Simulation summary

Crystal, Space group, Case, Theory, Remark, Result, experimental value
AlTiSbO6(113) surface, #30, -, r²SCAN, -, surface energy γ 1.4 J/m2, -
skutterudite Sn3Ir2Te3, -, -, r²SCAN+rVV10, -, formation energy from the elements -0.5 eV atom⁻¹, -
LiUO2(AsO4)·4H2O(001) surface, #85, -, "HSE06, with the vacuum from r²SCAN+rVV10", -, HSE06 electron affinity of the most stable surface 3.90 eV, -
Hf2Zr2TiC3N2, #8, -, r²SCAN, -, average volume per atom 12 Å³/atom, -
AlTi2VO6, #146, -, r²SCAN, -, maximum local magnetic moment 1.82 μ_B; Js 0.00 T; energetic preference for ferromagnetism over the lowest-lying alternative ordering -9.1 meV per magnetic atom, -
NiAl3V4O16, #2, -, r²SCAN+U, -, average volume per atom 11 Å³/atom, -
MnTiO4, #18, -, r²SCAN+U, -, average volume per atom 10 Å³/atom, -
CaSb2O4, #57, -, r²SCAN, -, formation energy from the elements -2.0 eV atom⁻¹, -
Zn3BeS4(230) surface, #31, -, r²SCAN+rVV10, -, surface energy γ 0.7 J/m2, -
SrCaN, F-43m, (311) surface, r²SCAN+rVV10, -, surface energy γ 0.7 J/m2, -
Cu16MgGa6ZrB8S32, P-4, -, r²SCANh, -, formation energy from the elements -0.7 eV atom⁻¹, -
Sr2CaGeI2, #12, -, HSE, -, computed bandgap energy 1.0 eV, -
Tb3Pd3Ga8(100) surface, #44, -, r²SCAN, -, r2SCAN-calculated energy of nondissociative adsorption of H2 -0.22 eV, -
InPaO4, #15, -, r²SCAN, -, formation energy from the elements -3.0 eV atom⁻¹, -
CoCuBeSi, #216, -, r²SCAN, -, average volume per atom 10 Å³/atom, -
Sc2InB3(0001) surface, #164, -, r²SCAN, -, E_vac − EF 4.4 eV, -
Pd3PtAs8, #14, -, r²SCAN+rVV10, -, magnetization M 0.0 μB per atom, -
HfV2O6, #12, -, r²SCAN+U+rVV10, -, compression modulus 61 GPa, -
LaYSe3, #62, -, HSE, -, computed Eg^dir 2.34 eV; computed band gap with SOC 1.93 eV, -
La2SbTe, #123, -, r²SCAN+rVV10, -, average volume per atom 34 Å³/atom, -
MgGa2SnN4(110) surface, #114, -, r²SCAN, may be polar, surface energy γ 1.9 J/m2, -
LiIrSi2O6(021) surface, #15, -, r²SCAN, -, surface energy γ 1.4 J/m2, -
HgW2Se2S2, #164, -, r²SCANh, -, computed Eg^dir 1.14 eV; computed band gap with SOC 0.83 eV; density 8.74 g cm⁻³; formation energy ΔEcp relative to the most competing phases 23 meV/atom, -
MnO2, #62, -, r²SCAN+rVV10, -, density 5.12 g cm⁻³; formation energy ΔEcp relative to the most competing phases 11 meV/atom; cohesive energy Ec 5.12 eV atom⁻¹, "MnO2 (phase not stated): cohesive energy 1299.1 kJ/mol (298 K); MnO2 (pyrolusite, P42/mnm): density 5.03 g/cm³ (298 K)"
BeB2N2, #156, -, r²SCAN, -, formation energy from the elements -0.7 eV atom⁻¹, -
PbLa6HfO12, R-3, -, HSE, -, computed Eg^dir 4.09 eV, -
Zr15MoO6N18(40-41) surface, #146, -, r²SCAN, perhaps lowered by a distortion, surface energy γ 1.4 J/m2, -
Cu9Sb3BTe12, R3, -, r²SCAN, -, density 6.09 g cm⁻³; formation energy ΔEcp relative to the most competing phases 37 meV/atom; cohesive energy Ec 3.10 eV atom⁻¹; N(EF) 0.35 per eV per atom, -
Ta2ReAl3, #194, -, r²SCAN, -, mean E_vac for a set of vacancies 2.38 eV, -
BeCdSi2As4, #82, B_Si defect, "the study of a defect (r²SCAN, against HSE06's band edges)", -, dopant E_form (mid-gap Fermi level) 0.60 eV, -
Nb4S9, #160, -, r²SCAN+rVV10, -, exfoliation energy (E_exf) 14.5 meV/Å², -
ordered Hf0.5Ti0.5O2(100) surface, #29, -, r²SCAN, -, E_ads(NH3) on a metal or metalloid ion -1.61 eV, -